Simulation summary

* In3AlAs4 (Cm), neutral In vacancy (site 2 of 6), 48-atom cell: DFT (PBEsol) (remark: doubtful: it relaxed to a cell whose proportions differ from the given one's by over 8%) net magnetic moment of the simulation cell (spin only) 0.555 μB, largest single-site spin moment (m_max) 0.060 μB
* hexagonal Mg₂Cu₃P (P6₃/mmc, #194), arsenic-on-phosphorus substitution, 1 out of 6: hybrid DFT (HSE06) (remark: doubtful: it includes the strain energy of another functional's geometry) energy of substitution 0.14 eV
* trigonal ordered Zr₀.₂₅Ti₀.₇₅Zn₂ (P3m1, #156), neutral titanium vacancy (next to 1 Ti, 12 Zn and 3 Zr), 36-atom host supercell, chemical potentials taken from the elemental phases: PET-OMat-S (machine-learned potential) formation energy E_f 1.90 eV
* tetragonal Nb₃Si₂ (P4/mbm, #127), iridium-on-niobium substitution (6-fold site), 1 out of 18: DFT (PBEsol) DOS within ~0.4 eV of EF 0.565 states/eV per atom
* trigonal Nb₂W₂CN₃ (P3m1, #156): DFT (PBEsol) DOS within ~0.4 eV of EF 0.268 states/eV per atom
* cubic ScPtNiSn (F4̄3m, #216): DFT (PBEsol) cell volume per atom 16.2 Å^3/atom
* orthorhombic SrN₆ (Fddd, #70), neutral nitrogen vacancy (2-fold site), nitrogen-rich, 56 atoms/cell: vdW-DF-cx (remark: doubtful: it includes the strain energy of another functional's geometry) formation energy E_f 0.81 eV
* LiSbS (P21/m), (010) surface, 19.6 Å film: r²SCAN+D4+SOC (remark: doubtful: it includes the strain energy of another functional's geometry) surface energy per unit area 0.52 J/m2
* tetragonal MgY₂MnB (P4/mmm, #123): DFT (PBEsol) cell volume per atom 20.6 Å^3/atom
* tetragonal V₃Cr₅ (P4/mmm, #123), (110)-oriented surface, film 4.0 angstroms in thickness: DFT (r2SCAN) average nearest-neighbor distance 2.276 Å, film thickness measured between the outermost atomic centers 1.912 Å, closest atom–atom distance 2.202 Å
* rocksalt ZrN: DFT (r2SCAN) DOS within ~0.4 eV of EF 0.314 states/eV per atom
* La12AgAu2Zn6Al3 (C2): r²SCAN+SOC computed E_gap 0.00 eV
* WPt2Ni (I4/mmm), (100) surface, 5.7 Å film: EAM (force field) surface energy per unit area 2.26 J/m2
* rhombohedral Rb₃K₂CuAsP (R3m, #160): HISS cell volume per atom 32.0 Å^3/atom
* Ru2RhCo3Al6 (Pm), neutral Al-on-Ru antisite (site 1 of 2), 36-atom cell: DFT (r2SCAN) mean outward relaxation of the nearest neighbours around the defect 0.099 Å, max. displacement of host atoms 0.120 Å
* orthorhombic SrMgSn (Pnma, #62), (100)-oriented surface, film 12.1 angstroms in thickness: DFT (r2SCAN) computed E_gap 0.00 eV
* tetragonal Hf₂AlGe₄ (P4̄m2, #115), tungsten-on-hafnium substitution, 1 out of 8: TM (remark: doubtful: it includes the strain energy of another functional's geometry) energy of substitution 1.99 eV
* W6Ag (C2/m), (100) surface, 9.4 Å film: hybrid DFT (HSE06) computed E_gap 0.00 eV
* trigonal ScZr₃Zn₈ (P3m1, #156), neutral zirconium vacancy (next to 1 Sc, 12 Zn and 3 Zr), 36-atom host supercell, chemical potentials taken from the elemental phases: r²SCAN+D3(BJ) formation energy E_f 1.93 eV
* tetragonal SrCaMnO₄ (I4mm, #107), neutral calcium-on-manganese antisite, 28-atom host supercell, chemical potentials taken from the elemental phases: DFT (PBEsol) formation energy E_f 2.98 eV
* zincblende ZnSe (F4̄3m, #216), nickel-on-zinc substitution, Ni doping level: 12.5%: r²SCAN+rVV10 net magnetic moment of the simulation cell (spin only) 2 μB, largest single-site spin moment (m_max) 1.304 μB
* NbO2I (Pnma): r²SCAN+rVV10 E_form -2.37 eV per atom
* monoclinic Y₂SiMoO₈ (C2, #5): LAK computed largest spacing between adjacent energy levels near the Fermi level 2.683 eV, computed energy separation between the highest filled and lowest empty states 2.683 eV
* AgAsS (Pnma), (001) surface, 5.9 Å film: DFT (r2SCAN) surface energy per unit area 0.73 J/m2